Computed values

| Compound | Space group | System | Functional | Remark | Result |
|---|---|---|---|---|---|
| solid Re(C7H11)(CO)3 (C7H11 has SMILES C=C(C)[CH-]C(=C)C) | - | molecular crystal, space group P21/m, 2 formula units per primitive cell, hypothetical packing copied from the Mn analogue | PBE0-D4//rev-vdW-DF2 | the same calculation in rev-vdW-DF2 missed its lab check on differences between like compounds | static sublimation energy without vibrational contributions 88.2 kJ mol⁻¹; enthalpy change on sublimation at 298 K 83.1 kJ mol⁻¹; DFT-D4 dispersion term in the electronic sublimation energy 91.0 kJ mol⁻¹ |
| amorphous Ga-Zn-O with Ga:Zn = 2:1 | - | O atom (bonded to 2 Ga and 1 Zn; 2.38 Å from the defect) at interstitial H (charge -1; as H on metal; nearest metals Ga at 1.6 Å, Zn at 2.1 Å, Ga at 2.3 Å, Ga at 2.9 Å and Ga at 3.1 Å) | r2SCAN | such values missed their lab check; a learned potential made the glass; usually not the lowest form at this charge; includes a lasting rearrangement of the glass | ¹⁷O NMR quadrupolar coupling parameter C_Q 3.42 MHz; EFG asymmetry parameter η 0.41 |
| Ti₅Si₃ | #193 | interstitial carbon (Cᵢ) diffusion | RPBE on rescaled r²SCAN geometries | not checked against measurements; a lower path may have been missed | migration energy for three-dimensional diffusion excluding zero-point energy 3.60 eV; energy barrier to diffusion in 3D with zero-point vibrational energy from r2SCAN 3.58 eV |
| the reaction HCOOH* → COOH* + H* on Rh(111) precovered with 3.0 CH2CHCH2 per nm² | - | 1.01 nm² cell | optB88-vdW//rev-vdW-DF2 | the same calculation in rev-vdW-DF2 missed its lab check on clean surfaces' barriers | reaction barrier measured from the adsorbed reactant 0.40 eV |